Within r²SCAN, a PdSn electrode on a-Al$_{2}$O$_{3}$ (remark: a learned potential made the glass; this method failed a lab check: effective work function on HfO₂) is found to have an EWF of 4.21 eV. Within r²SCAN, Sb3Ta on amorphous HfO2 (remark: a learned potential made the glass; this method failed a lab check: effective work function on HfO₂) is found to have an EWF of 4.55 eV. an IrMo electrode on a-Al$_{2}$O$_{3}$ was studied in r²SCAN (remark: a learned potential made the glass; this method failed a lab check: effective work function on HfO₂), where its EWF equals 4.35 eV. Sb3Si on amorphous ZrO2 was studied in r²SCAN (remark: a learned potential made the glass; this method failed a lab check: effective work function on HfO₂), where its EWF equals 4.37 eV. a Mn$_{3}$Ti electrode on a-ZrO$_{2}$ was studied in r²SCAN (remark: a learned potential made the glass; this method failed a lab check: effective work function on HfO₂), where its EWF equals 3.97 eV. Within r²SCAN, RuTa on amorphous SiO2 (remark: a learned potential made the glass) is found to have an EWF of 4.14 eV, a vacuum work function of the separated metal slab of 4.17 eV and a W$_{sep}$ (unrelaxed) of 1.78 J m⁻². Ir3Lu on amorphous Al2O3 was studied in r²SCAN (remark: a learned potential made the glass; this method failed a lab check: effective work function on HfO₂), where its EWF equals 3.99 eV. Within r²SCAN, Bi3Ru on amorphous HfO2 (remark: a learned potential made the glass; this method failed a lab check: effective work function on HfO₂) is found to have an EWF of 4.28 eV. Within r²SCAN, an Ir$_{3}$Ga electrode on a-HfO$_{2}$ (remark: a learned potential made the glass; this method failed a lab check: effective work function on HfO₂) is found to have an EWF of 4.55 eV. Within r²SCAN, a Co$_{3}$Ba electrode on a-Al$_{2}$O$_{3}$ (remark: a learned potential made the glass; this method failed a lab check: effective work function on HfO₂) is found to have an EWF of 3.24 eV. a MoW electrode on a-HfSiO$_{4}$ was studied in r²SCAN (remark: a learned potential made the glass; this method failed a lab check: effective work function on HfO₂), where its EWF equals 4.29 eV. Within r²SCAN, a HfW electrode on a-Al$_{2}$O$_{3}$ (remark: a learned potential made the glass; this method failed a lab check: effective work function on HfO₂) is found to have an EWF of 3.79 eV. a Mn$_{3}$Ru electrode on a-HfSiO$_{4}$ was studied in r²SCAN (remark: a learned potential made the glass; this method failed a lab check: effective work function on HfO₂), where its EWF equals 4.50 eV. Within r²SCAN, a Sr electrode on a-Al$_{2}$O$_{3}$ (remark: a learned potential made the glass; this method failed a lab check: effective work function on HfO₂) is found to have an EWF of 3.34 eV. Within r²SCAN, an AlIr electrode on a-SiO$_{2}$ (remark: a learned potential made the glass) is found to have an EWF of 4.14 eV, a vacuum work function of the separated metal slab of 4.29 eV and a W$_{sep}$ (unrelaxed) of 1.17 J m⁻². AlPd on amorphous ZrO2 was studied in r²SCAN (remark: a learned potential made the glass; this method failed a lab check: effective work function on HfO₂), where its EWF equals 3.92 eV.